Formula	Space group	Case	Method	Remark	ε_s	measured
trigonal Nb2Na2Se3O	P3m1	-	DFT-PBEsol	doubtful	15.4	-
LaYScAlO6	R3	-	DFT-PBEsol	-	24.7	-
tetragonal In2MgGeN4	I-42m	-	DFT-PBEsol	doubtful	11.7	-
B2PAs	R3m	-	DFT-PBEsol	-	9.7	-
ScAlO3	R-3	-	DFT-PBEsol	-	16.6	-
tetragonal NbCs3O8	I-42m	-	DFT-PBEsol	-	10.0	-
monoclinic Si2CO6	C2	biaxially strained by +0.5% in the (001) plane	DFT-PBEsol	-	5.6	-
double perovskite WCdBa2O6	-	at p = 12 GPa	DFT-PBEsol	doubtful	28.6	-
tetragonal CdLiBN2	I-4m2	-	DFT-PBEsol	-	8.6	-
rhombohedral LaRbO2	R-3m	-	DFT-PBEsol	-	19.3	-
orthorhombic NbScBa2O6	Amm2	biaxially strained by -1.5% in the (010) plane	DFT-PBEsol	doubtful	33.5	unstrained NbScBa2O6 (phase not stated): static permittivity 35.7 (ceramic, microwave)
rhombohedral AgSr2O2Cl	R-3m	-	DFT-PBEsol	-	7.6	-
orthorhombic AlKO2	-	-	DFT-r2SCAN	-	7.5	-
tetragonal ordered Hf0.75Zr0.25O2	P-4m2	biaxially strained by -3% in the (110) plane	DFT-PBEsol	doubtful	33.0	-
MgZnMo2N4	P-3m1	-	DFT-PBEsol	-	25.6	-
orthorhombic K2S3	Cmc2_1	uniaxial strain ∥ [100]: +2.4%	DFT-PBEsol	doubtful	7.7	-